First-principles data

monoclinic HfO₂, H–W complex (Hᵢ–W_Hf), net spin 2 μB at charge -1 and 1 μB at charge -2, in a metastable form at charge -2 by HSE06 → mass-weighted displacement ΔQ between the charge states (-1/-2) 3.58 amu^½ Å, largest displacement of an atom between the charge states (-1/-2) 0.32 Å